DFT results

compound & functional & remark & ΔE_ads from the free atom (negative = exothermic) [eV] \\
\hline
single tungsten adatom on Cu(111) whose surface layer is a quarter Al & GGA-PBEsol & the same calculation in r2SCAN+rVV10 missed its lab check on metal adatoms; functionals disagree on its spin; the added element's arrangement is assumed & -3.994 \\